Simulation summary

Ti3Te in Pm-3n, no. 223
functional: DFT-PBEsol
Poisson's ratio (Hill): 0.407

Ca2MgGa3 in R-3m, no. 166, on the lattice of Ca2MgAl3
functional: BLYP
near-Fermi-level density of states (DOS, window half-width ≈ 0.2 eV): 0.511 states/eV per atom

Bi3AsSe6 in R3m, +2% biaxial strain in the (0001) plane
functional: rVV10
cell volume per atom: 28.9 Å3/atom

HfSnSe2Te2 in P-3m1, no. 164, -3.6% uniaxial strain along [0001], other dimensions held
functional: HSE06+D3(BJ)
wavenumber of the lowest-lying optical phonon at the Brillouin zone centre (negative if imaginary): 36.81 cm-1

FePb2 in I4/mcm, no. 140
functional: HISS
computed band-gap energy: 0.00 eV

FrRb2Ag3Sb2 in R-3m, no. 166
functional: DFT-PBEsol
elastic Debye temperature θ_D: 135.1 K

Mg2Hg5S7 in R3m, no. 160, +1.5% shear strain between [0001] and [1-100]
functional: DFT-r2SCAN
strain energy per atom: 0.246 meV/atom
stress in shear: 0.211 GPa

TiNi5 in Cmmm, no. 65
functional: HISS
cell volume per atom: 10.9 Å3/atom